First-principles data

Si-H scission by H2O (aq., SiH(GeH3)(OH)-H cluster for SiGe), microsolvated by 3 additional waters, in pure water, associative channel by LC-ωPBE-D3(BJ)/SMD//B3LYP-D4 (remark: this method missed its lab check) → largest free energy barrier at 25 °C measured from the reactants or any preceding minimum 109.2 kJ/mol, common logarithm of the transition-state theory (TST) rate per bond per second in pure water at 25 °C -6.3
attack of HF(aq) that breaks the Si–N bond of Si(OH)3-NH2 (a cluster representing silicon nitride), 2 additional explicit water molecules, 1 M etchant, associative mechanism by ωB97M-V/SMD//B3LYP-D4 (remark: this method missed its lab check; ωB97M-V's Si-N barriers are far below those from measured etch rates) → largest free energy barrier at 25 °C measured from the reactants or any preceding minimum 21.9 kJ/mol, log₁₀(k_TST/s⁻¹) per bond (25 °C, [etchant] = 1 M) 9.0